Computed values

harmonic transition-state theory on rev-vdW-DF2 predicts that the formation of ScCl* and Cl* from adsorbed ScCl2 on (010)-oriented ScSi with Sc/Si surface termination (Miller indices for c < a < b) (remark: this method missed its lab check on barriers; the program warned about an electronic state; no saddle was found on the path) has a log10(kf/s⁻¹) at 200 °C of 3.4, a log10(kf/s⁻¹) at 300 °C of 5.2, a log10(kf/s⁻¹) at 400 °C of 6.4 and a log10(k_rev/s⁻¹) at 300 °C, per site at unit coverages of 12.1.

harmonic transition-state theory on r²SCAN+rVV10//rev-vdW-DF2 predicts that the reaction NiCl* + H* → Ni* + HCl* on Ni-terminated δ-Ni2Si(100) (axes b < a < c) (remark: the same calculation in rev-vdW-DF2 missed its lab check on barriers; the saddle is mainly another motion than the bond's breaking) has a log10 of the forward rate constant in site⁻¹ s⁻¹ at 200 °C and unit coverages of -1.8, a log10 of the forward rate constant in site⁻¹ s⁻¹ at 300 °C and unit coverages of 0.9, a log10 of the forward rate constant in site⁻¹ s⁻¹ at 400 °C and unit coverages of 2.9 and a log10(k_rev/s⁻¹) at 300 °C, per site at unit coverages of 12.2.

harmonic transition-state theory on optB88-vdW//rev-vdW-DF2 predicts that CH3N(CH2)CHCN(CH3)CH3(ads) → CH3N(CH)CHCN(CH3)CH3(ads) + H(ads) on the Co(0001) surface (remark: the same calculation in rev-vdW-DF2 missed its lab check on barriers) has a log10(kf/s⁻¹) at 200 °C of 8.0, a log10(kf/s⁻¹) at 300 °C of 8.9, a log10(kf/s⁻¹) at 400 °C of 9.5 and a log10(k_rev/s⁻¹) at 300 °C, per site at unit coverages of 7.9.

harmonic transition-state theory on r²SCAN+rVV10//rev-vdW-DF2 gives the decomposition step of surface-bound cyclic C(CH2CH2)CHCHCHCH to cyclic C(CHCH2)CHCHCHCH plus adsorbed H on Mo(110) (remark: the same calculation in rev-vdW-DF2 missed its lab check on barriers) a log10(kf/s⁻¹) at 200 °C of 13.0, a log10(kf/s⁻¹) at 300 °C of 13.1, a log10(kf/s⁻¹) at 400 °C of 13.1 and a log10(k_rev/s⁻¹) at 300 °C, per site at unit coverages of 3.4.

harmonic transition-state theory on rev-vdW-DF2 predicts that Ta(NH)Cl3(ads) → TaCl3(ads) + NH(ads) on ε-TaN(10-11) (N termination) (remark: this method missed its lab check on barriers; the saddle has no imaginary mode on a rigid slab; the barrier may be too low, as DFT didn't follow the whole path) has a log10(kf/s⁻¹) at 200 °C of 6.3, a log10(kf/s⁻¹) at 300 °C of 7.4, a log10(kf/s⁻¹) at 400 °C of 8.2 and a log10(k_rev/s⁻¹) at 300 °C, per site at unit coverages of 6.3.

harmonic transition-state theory on r²SCAN+rVV10//rev-vdW-DF2 gives NHNH(ads) → NHN(ads) + H(ads) on the Ru(10-15) surface (remark: the same calculation in rev-vdW-DF2 missed its lab check on barriers) a log10(kf/s⁻¹) at 200 °C of 4.4, a log10(kf/s⁻¹) at 300 °C of 6.0, a log10(kf/s⁻¹) at 400 °C of 7.1, a log10(k_rev/s⁻¹) at 300 °C, per site at unit coverages of -0.2 and a log10 of the reaction probability per gas-surface collision at 300 °C of 0.0.

harmonic transition-state theory on rev-vdW-DF2 gives the reaction Ni(CH3CH(CH2)CH3)Cl* → Ni(CH3C(CH2)CH3)Cl* + H* on Al/Ni-terminated NiAl(110) (remark: this method missed its lab check on barriers; the barrier may be too low, as DFT didn't follow the whole path) a log10(kf/s⁻¹) at 200 °C of 9.3, a log10(kf/s⁻¹) at 300 °C of 9.9, a log10(kf/s⁻¹) at 400 °C of 10.4 and a log10(k_rev/s⁻¹) at 300 °C, per site at unit coverages of 6.2.

harmonic transition-state theory on r²SCAN+rVV10//rev-vdW-DF2 gives splitting of chemisorbed SiH3CH3 into adsorbed SiH2CH3 and a hydrogen adatom on Si-terminated CoSi2(111) (remark: the same calculation in rev-vdW-DF2 missed its lab check on barriers) a log10(kf/s⁻¹) at 200 °C of 9.8, a log10(kf/s⁻¹) at 300 °C of 10.1, a log10(kf/s⁻¹) at 400 °C of 10.3, a log10(k_rev/s⁻¹) at 300 °C, per site at unit coverages of 0.4 and a log10 of the reaction probability per gas-surface collision at 300 °C of -2.5.

harmonic transition-state theory on optB88-vdW//rev-vdW-DF2 gives decomposition of surface-bound cyclo[CH(SiCl3)CHCHCHCH] to surface cyclopentadienyl and surface SiCl3 on TaSi2(10-12) terminated by Si (remark: the same calculation in rev-vdW-DF2 missed its lab check on barriers) a log10(kf/s⁻¹) at 200 °C of -2.7, a log10(kf/s⁻¹) at 300 °C of 0.2, a log10(kf/s⁻¹) at 400 °C of 2.2, a log10(k_rev/s⁻¹) at 300 °C, per site at unit coverages of -3.5 and a log10 of the reaction probability per gas-surface collision at 300 °C of -8.3.

harmonic transition-state theory on RPBE//rev-vdW-DF2 gives *CH2CHCH2 → *CH2CH + *CH2 on the Si-terminated (111) facet of NiSi2 a log10(kf/s⁻¹) at 200 °C of -6.0, a log10(kf/s⁻¹) at 300 °C of -2.5, a log10(kf/s⁻¹) at 400 °C of 0.0 and a log10(k_rev/s⁻¹) at 300 °C, per site at unit coverages of 1.3.

harmonic transition-state theory on optB88-vdW//rev-vdW-DF2 gives decomposition of adsorbed CH3NH2 to adsorbed CH3 and adsorbed NH2 on Al-terminated θ-CuAl2(001) (remark: the same calculation in rev-vdW-DF2 missed its lab check on barriers) a log10(kf/s⁻¹) at 200 °C of -5.7, a log10(kf/s⁻¹) at 300 °C of -2.3, a log10(kf/s⁻¹) at 400 °C of 0.0, a log10(k_rev/s⁻¹) at 300 °C, per site at unit coverages of -13.2 and a log10 of the reaction probability per gas-surface collision at 300 °C of -9.6.

harmonic transition-state theory on rev-vdW-DF2 predicts that NHN(ads) → NH(ads) + N(ads) on the Rh(211) surface (remark: this method missed its lab check on barriers) has a log10(kf/s⁻¹) at 200 °C of 8.4, a log10(kf/s⁻¹) at 300 °C of 9.2, a log10(kf/s⁻¹) at 400 °C of 9.8 and a log10(k_rev/s⁻¹) at 300 °C, per site at unit coverages of 0.8.

harmonic transition-state theory on RPBE//rev-vdW-DF2 gives the fragmentation of adsorbed CCCCC into CCC and C2 adspecies on Si-terminated t-MoSi2(112) (remark: the surface itself rearranges) a log10(kf/s⁻¹) at 200 °C of -6.5, a log10(kf/s⁻¹) at 300 °C of -2.9, a log10(kf/s⁻¹) at 400 °C of -0.5 and a log10(k_rev/s⁻¹) at 300 °C, per site at unit coverages of 0.7.

harmonic transition-state theory on optB88-vdW//rev-vdW-DF2 gives H elimination from adsorbed cyclo[CH2CH2CH2CH2CH] to adsorbed cyclo[CH2CH2CH2CHCH] plus adsorbed H on the Si-terminated NbSi2(10-12) surface (remark: the same calculation in rev-vdW-DF2 missed its lab check on barriers) a log10(kf/s⁻¹) at 200 °C of 1.9, a log10(kf/s⁻¹) at 300 °C of 3.8, a log10(kf/s⁻¹) at 400 °C of 5.2 and a log10(k_rev/s⁻¹) at 300 °C, per site at unit coverages of 4.9.

harmonic transition-state theory on rev-vdW-DF2 predicts that Cl loss from SiCl3N(C(CH3)(NCH3))(CH3)* to give SiCl2N(C(CH3)(NCH3))(CH3)* + Cl* on the Ni/Si-terminated (111) facet of NiSi (remark: this method missed its lab check on barriers; a lower, chelated state may have been missed) has a log10(kf/s⁻¹) at 200 °C of 5.0, a log10(kf/s⁻¹) at 300 °C of 6.5 and a log10(kf/s⁻¹) at 400 °C of 7.6.

harmonic transition-state theory on rev-vdW-DF2 predicts that splitting of chemisorbed Al(CH3)ClF into adsorbed Al(CH3)Cl and a fluorine adatom on Al-terminated RuAl(100) (remark: this method missed its lab check on barriers) has a log10(kf/s⁻¹) at 200 °C of 2.9, a log10(kf/s⁻¹) at 300 °C of 4.7, a log10(kf/s⁻¹) at 400 °C of 6.0, a log10(k_rev/s⁻¹) at 300 °C, per site at unit coverages of 10.2 and a log10 of the reaction probability per gas-surface collision at 300 °C of 0.0.

harmonic transition-state theory on rev-vdW-DF2 gives the reaction Ti(CH3)(Cp)* → Ti(CH3)* + (Cp)* on N/Ti-terminated TiN(100) (remark: this method missed its lab check on barriers; only an estimate, as no saddle converged) a log10(kf/s⁻¹) at 200 °C of -12.9, a log10(kf/s⁻¹) at 300 °C of -8.3, a log10(kf/s⁻¹) at 400 °C of -5.1 and a log10(k_rev/s⁻¹) at 300 °C, per site at unit coverages of 7.5.

harmonic transition-state theory on optB88-vdW//rev-vdW-DF2 gives CHCHCHCCH* decomposition to CHCHCH* + CHC* on an Si-terminated IrSi(011) slab with axes labelled so that b < a < c (remark: the same calculation in rev-vdW-DF2 missed its lab check on barriers) a log10(kf/s⁻¹) at 200 °C of 0.2, a log10(kf/s⁻¹) at 300 °C of 2.6, a log10(kf/s⁻¹) at 400 °C of 4.3 and a log10(k_rev/s⁻¹) at 300 °C, per site at unit coverages of 6.3.

harmonic transition-state theory on optB88-vdW//rev-vdW-DF2 predicts that the reaction SiH2N(CH3)2* → SiHN(CH3)2* + H* on Ru/Si-terminated CsCl-type RuSi(110) (remark: the same calculation in rev-vdW-DF2 missed its lab check on barriers) has a log10(kf/s⁻¹) at 200 °C of 9.0, a log10(kf/s⁻¹) at 300 °C of 9.9, a log10(kf/s⁻¹) at 400 °C of 10.5 and a log10(k_rev/s⁻¹) at 300 °C, per site at unit coverages of 10.4.

harmonic transition-state theory on rev-vdW-DF2 gives the β-Mo2N(001) surface reaction Mo(NH2)Br2(ad) + H(ad) → Mo(NH2)Br(ad) + HBr(ad) (Mo/N termination) (remark: this method missed its lab check on barriers; close to its periodic image, so may depend on the cell's size; no saddle, and the path may rise further) a log10 of the forward rate constant in site⁻¹ s⁻¹ at 200 °C and unit coverages of -11.0, a log10 of the forward rate constant in site⁻¹ s⁻¹ at 300 °C and unit coverages of -6.7 and a log10 of the forward rate constant in site⁻¹ s⁻¹ at 400 °C and unit coverages of -3.6.

harmonic transition-state theory on r²SCAN+rVV10//rev-vdW-DF2 predicts that the reaction SiH3N(C(CH3)(NCH3))(CH3)* → Me-amd* + SiH3* on Si-terminated MnP-type RhSi(011) (axes b < a < c) (Me-amd: N,N'-dimethylacetamidinate) (remark: the same calculation in rev-vdW-DF2 missed its lab check on barriers; a lower path, on which other bonds change too, may exist; it probably has a faster way to split; only an estimate, as no saddle converged) has a log10(kf/s⁻¹) at 200 °C of 6.7, a log10(kf/s⁻¹) at 300 °C of 7.7, a log10(kf/s⁻¹) at 400 °C of 8.5, a log10(k_rev/s⁻¹) at 300 °C, per site at unit coverages of -2.6 and a log10 of the reaction probability per gas-surface collision at 300 °C of 0.0.

harmonic transition-state theory on r²SCAN+rVV10//rev-vdW-DF2 gives the elementary step CoCl2* + SiI3* → CoCl* + SiClI3* on Co/Si-terminated CoSi(100) (remark: the same calculation in rev-vdW-DF2 missed its lab check on barriers; the energy of spin polarization is rev-vdW-DF2's; only an estimate, as no saddle converged; the slab's lower magnetic state isn't used; further bonds break past the saddle) a log10 of the forward rate constant in site⁻¹ s⁻¹ at 200 °C and unit coverages of 4.9, a log10 of the forward rate constant in site⁻¹ s⁻¹ at 300 °C and unit coverages of 6.4 and a log10 of the forward rate constant in site⁻¹ s⁻¹ at 400 °C and unit coverages of 7.4.

harmonic transition-state theory on optB88-vdW//rev-vdW-DF2 gives CH3CCHC(CH3)O* → CH3CCHCCH3* + O* on Al/Sc-terminated Al3Sc(111) (remark: the same calculation in rev-vdW-DF2 missed its lab check on barriers) a log10(kf/s⁻¹) at 200 °C of 7.7, a log10(kf/s⁻¹) at 300 °C of 8.7, a log10(kf/s⁻¹) at 400 °C of 9.3 and a log10(k_rev/s⁻¹) at 300 °C, per site at unit coverages of -7.2.

harmonic transition-state theory on r²SCAN+rVV10//rev-vdW-DF2 gives the reaction CHNH2* → CNH2* + H* on Si-terminated ZrSi2(021) (axes c < a < b) (remark: the same calculation in rev-vdW-DF2 missed its lab check on barriers) a log10(kf/s⁻¹) at 200 °C of 2.7, a log10(kf/s⁻¹) at 300 °C of 4.5, a log10(kf/s⁻¹) at 400 °C of 5.8 and a log10(k_rev/s⁻¹) at 300 °C, per site at unit coverages of 6.5.

harmonic transition-state theory on r²SCAN+rVV10//rev-vdW-DF2 gives the reaction CCHCHCCHO* → CHCHCCHO* + C* on Ir(111) (remark: the same calculation in rev-vdW-DF2 missed its lab check on barriers) a log10(kf/s⁻¹) at 200 °C of -0.1, a log10(kf/s⁻¹) at 300 °C of 2.2, a log10(kf/s⁻¹) at 400 °C of 3.9 and a log10(k_rev/s⁻¹) at 300 °C, per site at unit coverages of 1.2.

harmonic transition-state theory on r²SCAN+rVV10//rev-vdW-DF2 gives the reaction PtF5* → PtF4* + F* on Si-terminated PtSi(011) (axes b < a < c) (remark: the same calculation in rev-vdW-DF2 missed its lab check on barriers; the path may rise further; only an estimate, as no saddle converged; further bonds break past the saddle) a log10(kf/s⁻¹) at 200 °C of 11.9, a log10(kf/s⁻¹) at 300 °C of 12.0, a log10(kf/s⁻¹) at 400 °C of 12.1 and a log10(k_rev/s⁻¹) at 300 °C, per site at unit coverages of -15.6.

harmonic transition-state theory on optB88-vdW//rev-vdW-DF2 gives CH3CC(ads) → CH2CC(ads) + H(ads) on the W(110) surface (remark: the same calculation in rev-vdW-DF2 missed its lab check on barriers) a log10(kf/s⁻¹) at 200 °C of 5.7, a log10(kf/s⁻¹) at 300 °C of 6.9, a log10(kf/s⁻¹) at 400 °C of 7.8 and a log10(k_rev/s⁻¹) at 300 °C, per site at unit coverages of 7.6.

harmonic transition-state theory on r²SCAN+rVV10//rev-vdW-DF2 gives splitting of chemisorbed SiF2I2 into adsorbed SiFI2 and a fluorine adatom on Si-terminated Mo3Si(110) (remark: the same calculation in rev-vdW-DF2 missed its lab check on barriers) a log10(kf/s⁻¹) at 200 °C of -3.0, a log10(kf/s⁻¹) at 300 °C of -0.2, a log10(kf/s⁻¹) at 400 °C of 1.8, a log10(k_rev/s⁻¹) at 300 °C, per site at unit coverages of -2.8 and a log10 of the reaction probability per gas-surface collision at 300 °C of -3.1.

harmonic transition-state theory on optB88-vdW//rev-vdW-DF2 predicts that CH2OH* → HCHO* + H* on Al/Co-terminated CoAl(110) (remark: the same calculation in rev-vdW-DF2 missed its lab check on barriers) has a log10(kf/s⁻¹) at 200 °C of 8.1, a log10(kf/s⁻¹) at 300 °C of 9.0, a log10(kf/s⁻¹) at 400 °C of 9.6 and a log10(k_rev/s⁻¹) at 300 °C, per site at unit coverages of -0.2.

harmonic transition-state theory on r²SCAN+rVV10//rev-vdW-DF2 predicts that CH3OH* → CH2OH* + H* on Al/Rh-terminated RhAl(110) (remark: the same calculation in rev-vdW-DF2 missed its lab check on barriers) has a log10(kf/s⁻¹) at 200 °C of 4.3, a log10(kf/s⁻¹) at 300 °C of 5.6, a log10(kf/s⁻¹) at 400 °C of 6.5, a log10(k_rev/s⁻¹) at 300 °C, per site at unit coverages of 4.8 and a log10 of the reaction probability per gas-surface collision at 300 °C of -4.0.